{"formula": "Si(CH3)3(OH)(ads) on Ru(0001)", "xc": "detailed balance with unit sticking on r2SCAN+rVV10//rev-vdW-DF2", "remark": "the same calculation in rev-vdW-DF2 missed its lab check on binding energies", "log10(k_des/s⁻¹) at 200 °C": 5.3, "log10(k_des/s⁻¹) at 300 °C": 7.2, "log10(k_des/s⁻¹) at 400 °C": 8.5}
{"formula": "Mo(N(CH3)2)4 adsorbed on Mo(110)", "xc": "detailed balance with unit sticking on r2SCAN+rVV10//rev-vdW-DF2", "remark": "the same calculation in rev-vdW-DF2 missed its lab check on binding energies; some starts fell apart, so it may be short-lived", "log10(k_des/s⁻¹) at 200 °C": -24.6, "log10(k_des/s⁻¹) at 300 °C": -16.5, "log10(k_des/s⁻¹) at 400 °C": -10.9}